First-principles data

| Crystal | Symmetry | Case | Method | Strain energy [meV/atom] | σ (uniaxial, tension positive) [GPa] |
|---|---|---|---|---|---|
| monoclinic Ge4N4OS | Cm | +1% [010] uniaxial strain | SevenNet-0 (machine-learned potential) | 0.573 | 1.229 |